First-principles data

the (-111) surface of monoclinic HfO₂, bare at first, after ligand exchange of 1.5 O per nm² at a ratio of 2 F per O (periodic surface cell, 1.31 nm² in area) was studied in r2SCAN+rVV10, where its highest occupied level of the slab (relative to vacuum) equals -6.96 eV and its lowest unoccupied level of the slab (relative to vacuum) equals -2.47 eV.